SnPtTa4S12 (#2); PET-MAD-S 1.6 (machine-learned potential) (remark: doubtful: it includes the strain energy of another functional's geometry); energy of mixing from PtTa2S6 and SnTa2S6 in the C2/m structure: 29.51 meV/atom